Simulation summary

bare W(110) versus methylated amorphous SiO2 (a model of SiOCH), with 2.8 Si-CH3 and 1.4 OH per nm², initial uptake of bis(ethylcyclopentadienyl)ruthenium after the inhibitor aniline (100 Pa; a layer with a one-molecule gap in each cell wherever it stays), precursor at 10 Pa | transition-state theory on optB88-vdW//r²SCAN+rVV10 (no better than guessing on published processes) (remark: r2SCAN+rVV10 missed its lab check on sticking probabilities; first steps on ideal surfaces, not a film's selectivity; one patch of a glass that a learned potential made; the limits are for a further step that takes 1 s or no time; the slab may have a lower form; this approach missed its lab check on selectivity; uptake on SiOCH is rough; uptake on W(110) may be too high) | lower bound on the orders of magnitude by which uptake is faster on W(110) than on SiOCH at 150 °C: 14.4 | upper limit of log10(R_W(110)/R_SiOCH) for uptake at 150 °C: 18.1